We ran r²SCAN on a BaMgZnGa$_{2}$(1 0 0) slab [I-4m2] (t$_{film}$ = 9.1 Å) and found that its density of states within about 0.2 eV of the Fermi level is 0.532 states/eV per atom. We ran PBEsol on CrMoAg$_{6}$S$_{8}$ [Amm2] and found that its magnetic moment is 0.1 μB/atom. When silicon incorporated on the gallium sublattice in a sheet of Mn$_{2}$Ga$_{2}$Se$_{5}$ (Si doping level: 25%) is calculated with HSEsol (remark: not the ground state), the net spin moment of the cell is 19.65 μB and the largest spin moment on one atom is 4.604 μB. When titanium incorporated on the niobium sublattice in Mg$_{3}$Nb$_{6}$O$_{11}$ [P-3m1] (site fraction 1/12) is calculated with r²SCAN, the net spin moment of the cell is 1 μB and the largest spin moment on one atom is 0.228 μB. When Sc$_{2}$BiSbS$_{4}$ [C2] is calculated with PET-OMAD-S (machine-learned potential), the bulk modulus is 63 GPa. When germanium incorporated on the indium sublattice (9-fold site) in Y$_{3}$PtIn$_{5}$ [P31m] (site fraction 1/15) is calculated with PET-OMat-S (machine-learned potential), the substitution energy is -0.6 eV. We ran HSE06 on ordered AgAlS$_{1.5}$Se$_{0.5}$ [C2] and found that its theoretical widest gap near the Fermi level is 2.944 eV and its theoretical gap between filled and empty levels is 2.944 eV. When SrCa3Pd4P4 [Pmm2] is calculated with HISS (remark: doubtful: the cell and its end members may not have kept one structure), the energy of mixing from CaPdP and SrPdP in the Pmc21 structure is 56 meV/atom. When Bi substituting for Te in Ga4TeS3 [Cm] (1 in 4) is calculated with PBEsol+D3(BJ), the theoretical widest gap near the Fermi level is 0.333 eV and the theoretical gap between filled and empty levels is 0.000 eV. We ran r2SCAN+D3(BJ) on a neutral palladium antisite on the gold site (site 2 of 5) in VPd$_{3}$Au$_{12}$ [P4/mmm] (32 atoms per supercell) and found that its spin polarisation near the Fermi level is 21.54 %, its net spin moment of the cell is 5.663 μB and its largest spin moment on one atom is 2.607 μB. We ran r²SCAN on a half-Heusler TiIrAs(1 1 0) slab (t$_{film}$ = 10.4 Å) (remark: doubtful: the gap is so narrow that the bands may be crossed or inverted) and found that its theoretical smallest direct gap is 0.021 eV. When a neutral H interstitial in Mo2Si3C5 [Cm] (30-atom cell) is calculated with HISS (remark: doubtful: the average over energy may be far from the value at the Fermi level itself, and can even change the other way), the density of states within about 0.4 eV of the Fermi level is 0.171 states/eV per atom.